AlRe gate on amorphous HfO2
functional: r2SCAN meta-GGA
remark: a learned potential made the glass
work function of the parted electrode: 4.21 eV
unrelaxed work of separation: 2.27 J/m²

Al3Co gate on amorphous ZrO2
functional: r2SCAN meta-GGA
remark: a learned potential made the glass
work function of the parted electrode: 4.12 eV
unrelaxed work of separation: 1.94 J/m²

Cr3Ru on amorphous ZrO2
functional: r2SCAN meta-GGA
remark: a learned potential made the glass
work function of the parted electrode: 4.15 eV
unrelaxed work of separation: 3.04 J/m²

Pd3Hf gate on amorphous Al2O3
functional: r2SCAN meta-GGA
remark: a learned potential made the glass
work function of the parted electrode: 4.25 eV
unrelaxed work of separation: 1.52 J/m²

OsZr on amorphous HfO2
functional: r2SCAN meta-GGA
remark: a learned potential made the glass
work function of the parted electrode: 3.36 eV
unrelaxed work of separation: 3.56 J/m²

Ir3Mg gate on amorphous HfO2
functional: r2SCAN meta-GGA
remark: a learned potential made the glass
work function of the parted electrode: 3.55 eV
unrelaxed work of separation: 2.98 J/m²

ScSi gate on amorphous Al2O3
functional: r2SCAN meta-GGA
remark: a learned potential made the glass
work function of the parted electrode: 3.05 eV
unrelaxed work of separation: 2.22 J/m²

Zr3Sc gate on amorphous ZrO2
functional: r2SCAN meta-GGA
remark: a learned potential made the glass
work function of the parted electrode: 3.32 eV
unrelaxed work of separation: 4.30 J/m²

Mo3Ni gate on amorphous Al2O3
functional: r2SCAN meta-GGA
remark: a learned potential made the glass
work function of the parted electrode: 4.14 eV
unrelaxed work of separation: 2.04 J/m²

Ti3Sb gate on amorphous Al2O3
functional: r2SCAN meta-GGA
remark: a learned potential made the glass
work function of the parted electrode: 3.79 eV
unrelaxed work of separation: 1.12 J/m²

Y3Ru gate on amorphous HfO2
functional: r2SCAN meta-GGA
remark: a learned potential made the glass
work function of the parted electrode: 2.93 eV

Mn3Sr gate on amorphous HfO2
functional: r2SCAN meta-GGA
remark: a learned potential made the glass
work function of the parted electrode: 2.66 eV
unrelaxed work of separation: 2.34 J/m²